Calculated properties

Task: estimate the revPBE result for a (111) slab of L12 FePd3 (Pm-3m, cubic) (8.8 Å slab).
Answer: density of states within about 0.2 eV of the Fermi level 0.775 states/eV per atom, spin polarisation near the Fermi level -50.31 % and largest spin moment on one atom 3.416 μB

Q: What does DFT (PBE) give for ordered Mg0.25Cd0.25Zn0.5O (Pm, monoclinic)?
A: The lattice constant a is 5.440 Å, the lattice constant b is 3.361 Å and the lattice constant c is 5.868 Å.

Task: estimate the DFT (PBEsol) result for ordered Sc4.5Al4.5SN8 (P31m, trigonal) (distant pair) (remark: doubtful).
Answer: net spin moment of the cell 0.415 μB and largest spin moment on one atom 0.107 μB

Task: estimate the optB88-vdW result for Ti3CN2 (P-3m1).
Answer: density of states within about 0.2 eV of the Fermi level 0.394 states/eV per atom

Task: estimate the PBE+D3(BJ) result for InSbTe3 (R3m).
Answer: volume 30.8 Å³/atom

Q: What does DFT (r2SCAN) give for the (100) surface of Ru2CuAl6 (C2/m) (16.7 Å film)?
A: The surface energy is 1.70 J/m2.

Task: estimate the DFT (PBE) result for IrPdSi2 (Pmm2, orthorhombic).
Answer: density of states within about 0.4 eV of the Fermi level 0.308 states/eV per atom

In experiments on NaNbO3 (orthorhombic, Pbcm), the formation enthalpy is -1287 kJ/mol (298 K).
Task: estimate the DFT (PBEsol) result for NaNbO3 (C2/c, monoclinic).
Answer: formation energy -2.51 eV/atom